Formula & Symmetry & Case & Theory & Result \\
\hline
Ir & Fm$\bar{3}$m & randomly distributed Mg_Ir substitutional defects, 2.9 defects per 100 lattice sites & PBEsol & typical Mg–Mg NN distance 4.49 Å; typical distance d(Mg–Ir) to the closest Ir atom 2.70 Å; typical Ir–Ir NN distance 2.69 Å \\
Al-Sc compound Al$_3$Sc & Pm$\bar{3}$m & randomly distributed Mg_Al substitutional defects, 16% of Al sites, equivalent to 12.0 per 100 total lattice sites & PBEsol & typical Mg–Mg NN distance 2.95 Å; typical distance d(Mg–Sc) to the closest Sc atom 2.94 Å; typical distance d(Mg–Al) to the closest Al atom 2.90 Å; typical Sc–Sc NN distance 4.03 Å; typical distance d(Sc–Al) to the closest Al atom 2.87 Å; typical Al–Al NN distance 2.88 Å \\